## Nb₂Cr₂CN (P4mm), uniaxial strain ε = -1.5% along [100]
PBEsol results
volume: 11.0 Å³ per atom

## MgCu₃O₄ (P4̄3m)
PBE results
volume: 11.9 Å³ per atom